LiMg2AlO4 in Cmmm by r2SCAN => density 3.50 g/cm^3, energy relative to competing phases 11 meV/atom, energy of cohesion 5.45 eV per atom